{"formula": "Li₂CoO₂F", "sg": "P-3m1, trigonal", "case": "(0001) facet, spin polarization neglected", "xc": "r2SCAN+U", "surface energy [J/m2]": 1.2}
{"formula": "ordered Ga₀.₅Al₀.₅Sb", "sg": "R3m, rhombohedral", "case": "(01-15) facet", "xc": "DFT-r2SCAN", "remark": "may be polar", "surface energy [J/m2]": 0.8}
{"formula": "Hf₂CuSi₄", "sg": "Cmcm, orthorhombic", "case": "(0 4 1) facet", "xc": "DFT-r2SCAN", "surface energy [J/m2]": 1.8}
{"formula": "brownmillerite Sr2In2O5", "sg": "Ima2", "case": "(010) surface", "xc": "DFT-r2SCAN", "surface energy [J/m2]": 1.1}
{"formula": "LiGeTe₂", "sg": "P-1, triclinic", "case": "(0 1 2) facet", "xc": "DFT-r2SCAN", "remark": "perhaps lowered by a distortion", "surface energy [J/m2]": 0.3}
{"formula": "AgCdGaTe₃", "sg": "Cm, monoclinic", "case": "(0 1 0) facet", "xc": "DFT-r2SCAN", "surface energy [J/m2]": 0.2}
{"formula": "BeSnAsP", "sg": "Cc, monoclinic", "case": "(1 0 -1) facet", "xc": "DFT-r2SCAN", "remark": "may be polar", "surface energy [J/m2]": 0.9}
{"formula": "Sc3Se2S2", "sg": "C2/m", "case": "(201) surface", "xc": "r2SCAN+rVV10", "surface energy [J/m2]": 0.7}
{"formula": "PrAgZn", "sg": "Imm2, orthorhombic", "case": "(0 1 0) facet", "xc": "DFT-r2SCAN", "surface energy [J/m2]": 1.1}
{"formula": "Lu₃CO₂", "sg": "C2/c, monoclinic", "case": "(1 1 0) facet", "xc": "DFT-r2SCAN", "surface energy [J/m2]": 1.4}
{"formula": "Ba10Sb4O3", "sg": "I4/mmm", "case": "(001) surface", "xc": "DFT-r2SCAN", "surface energy [J/m2]": 0.3}
{"formula": "Ca3Ga2P4", "sg": "C2/c", "case": "(100) surface", "xc": "DFT-r2SCAN", "surface energy [J/m2]": 0.7}